1. amorphous oxide with a metal composition of In:Ga:Zn = 4:2:3, In atom (bonded to 6 O; 3.13 Å from the defect) at an O vacancy holding two H (charge +2; as one H on metal and a hydroxyl; the missing O was bonded to 3 In; nearest metals In at 2.1 Å, In at 2.5 Å, Zn at 2.8 Å, In at 2.9 Å and Zn at 3.4 Å): HSE06 on r²SCAN geometries (remark: such values missed their lab check, which had only other elements; a learned potential made the glass) quadrupole coupling C_Q of ¹¹⁵In -119 MHz